First-principles data

With PBEsol on rescaled r2SCAN geometries (VASP), we obtain for interstitial H at the intrinsic stacking fault on (111) in SiC (F-43m) (charge +1, relative to its lowest site in the bulk on the polar fault's lower-energy side) (remark: not checked against measurements; uncertain by about 0.01 eV from the potential step across the fault) a relative defect energy ΔE at a site neighbouring 1 C, 2.1 Å from the fault mid-plane on the cation-face side of 0.031 eV and a relative defect energy ΔE at a site neighbouring 1 C, 4.0 Å from the fault mid-plane on the cation-face side of 0.002 eV.